Calculated properties

HfZrGe2O8 [I-4], neutral O interstitial, 24-atom cell by HSE06@PBE → computed largest spacing between adjacent energy levels near the Fermi level 5.916 eV, computed HOMO-LUMO energy gap ΔE$_{HL}$ 5.916 eV
WS2, neutral W vacancy in a sheet, 36-atom cell by GGA-PBE → computed largest spacing between adjacent energy levels near the Fermi level 0.955 eV, computed HOMO-LUMO energy gap ΔE$_{HL}$ 0.225 eV
In3GaAlP5 [Imm2], Se substituting for P (site 5 of 5), 10% Se by GGA-PBEsol → computed largest spacing between adjacent energy levels near the Fermi level 0.825 eV, computed HOMO-LUMO energy gap ΔE$_{HL}$ 0.000 eV
rhombohedral MgNa$_{2}$C$_{2}$O$_{6}$ [R$\bar{3}$, No. 148], substitutional Cl on the O site, substitution level 1/24 by GGA-PBE (remark: doubtful: the cell isn't fully relaxed) → computed largest spacing between adjacent energy levels near the Fermi level 1.541 eV, computed HOMO-LUMO energy gap ΔE$_{HL}$ 1.499 eV
rhombohedral NbTaLiNaO$_{6}$ [R3, No. 146], neutral Nb on the Na site, supercell of 40 atoms by HSEsol → computed largest spacing between adjacent energy levels near the Fermi level 3.891 eV, computed HOMO-LUMO energy gap ΔE$_{HL}$ 0.764 eV, total magnetization of the cell 2 μ_B, maximum local spin moment 0.816 μ_B
rhombohedral CdPbSeTe [R3m, No. 160], +3% biaxial strain in the (0001) plane, indexed on the ordered cell by r2SCAN meta-GGA → computed largest spacing between adjacent energy levels near the Fermi level 0.354 eV, computed HOMO-LUMO energy gap ΔE$_{HL}$ 0.354 eV
tetragonal ZnLaPO [P4/nmm, No. 129], substitutional Bi on the Zn site, at a (001) biaxial strain of -2.4% (ordered structure's axes), site fraction 1/8 by optB86b-vdW → computed largest spacing between adjacent energy levels near the Fermi level 0.366 eV, computed HOMO-LUMO energy gap ΔE$_{HL}$ 0.000 eV; vs lab value: undoped ZnLaPO (P4/nmm): band gap = 1.5 eV (approximate)
rhombohedral Ga$_{7}$Te$_{10}$ [R32, No. 155], neutral Te vacancy (site 2 of 5), supercell of 34 atoms by HSE06@PBE (remark: doubtful: the step to a band edge, which was taken from another method's bands, may not hold here) → computed largest spacing between adjacent energy levels near the Fermi level 1.507 eV, computed HOMO-LUMO energy gap ΔE$_{HL}$ 1.507 eV